Simulation summary

monoclinic Al<sub>3</sub>C<sub>9</sub>Ta<sub>11</sub>Ti (space group Cm, monoclinic), pair in the far arrangement by PET-OMAD-S (machine-learned potential) => pair binding energy (negative = bound) 0.213 eV
Mg9Zr3Zn2Cu22 (space group P31m), far pair by PET-MAD-S 1.6 (machine-learned potential) => pair binding energy (negative = bound) -0.004 eV
Ba7LaBi2Se4 (space group Pm), close pair by r2SCAN+SOC (remark: doubtful: it includes the strain energy of another functional's geometry) => pair binding energy (negative = bound) -0.173 eV
tetragonal Al<sub>2</sub>CdIn<sub>5</sub>Sb<sub>8</sub> (space group P-4, tetragonal), dopant pair: middle by MS1 (remark: doubtful: it includes the strain energy of another functional's geometry) => pair binding energy (negative = bound) 0.096 eV
trigonal Al<sub>4</sub>C<sub>7</sub>PTi<sub>12</sub> (space group P-3m1, trigonal), dopant pair: middle by r2SCAN (remark: doubtful) => pair binding energy (negative = bound) 0.309 eV
triclinic AlBa<sub>3</sub>O<sub>8</sub>SSb<sub>2</sub> (space group P-1, triclinic), closely spaced dopants by HSE06 (remark: doubtful: it includes the strain energy of another functional's geometry) => pair binding energy (negative = bound) -0.717 eV
triclinic InN<sub>7</sub>Sc<sub>6</sub>SiY (space group P-1, triclinic), dopant pair: middle by r2SCAN => pair binding energy (negative = bound) -0.694 eV
monoclinic Ca<sub>10</sub>Hg<sub>5</sub>In (space group Cm, monoclinic), dopant pair: middle by HSE06 (remark: doubtful: it includes the strain energy of another functional's geometry) => pair binding energy (negative = bound) -0.002 eV
Cs4LiNi5S8 (space group Cm), far pair by PBEsol => pair binding energy (negative = bound) -0.031 eV
Sc2PdPt8Bi (space group I4/mmm), far pair by BEEF-vdW (remark: doubtful: it includes the strain energy of another functional's geometry) => pair binding energy (negative = bound) -0.022 eV
triclinic MgO<sub>7</sub>SSn<sub>2</sub>Zn<sub>3</sub> (space group P1, triclinic), pair in the far arrangement by PBEsol (remark: doubtful: the reference from which the result counts may be unsound) => pair binding energy (negative = bound) -0.382 eV
triclinic Co<sub>8</sub>Mo<sub>3</sub>Sc (space group P1, triclinic), closely spaced dopants by PBEsol (remark: doubtful: the cells may be in different spin or electronic states, so their differences needn't come from the stated change) => pair binding energy (negative = bound) 0.028 eV